amorphous InGaZnO₄ generated with a cooling rate of 270 K/ps, In atom (bonded to 6 O; 3.88 Å from the defect) at an O vacancy holding one H (charge +1; as H on metal; the missing O was bonded to 2 In and 2 Ga; nearest metals Ga at 1.8 Å, In at 2.1 Å, Ga at 2.3 Å, In at 2.5 Å and In at 3.6 Å) by r2SCAN (remark: such values missed their lab check, which had only other elements; a learned potential made the glass) => ¹¹⁵In nuclear quadrupole coupling constant (C_Q) 228 MHz, EFG asymmetry parameter η 0.60